An ordered monolayer of the thiol C2H6S (R-SH → RS* + ½ H2, R = ethyl) on adsorbate-free Cu(111) surface (5.21 molecules per nm², 2 per cell) was studied in BEEF-vdW on rev-vdW-DF2 geometries (remark: not checked against measurements), where its bare-substrate work function equals 4.99 eV.